Simulation summary

crystal  space group  case  functional  result
HgZn15Ta8N24  P1  -  r2SCANh  calculated band gap with spin-orbit coupling 3.20 eV; density 8.05 g/cm³; energy above competing phases 45 meV/atom
Y$_{36}$Mo$_5$SeO$_{72}$  P$\bar{1}$, No. 2  -  r2SCAN meta-GGA  calculated band gap 2.62 eV
ZrGeTe  P4/nmm  -  r2SCAN meta-GGA  magnetic moment 0.00 μB per atom
Y(TeO3)F  P21/m  (110) surface  r2SCAN meta-GGA  surface energy 0.65 J/m²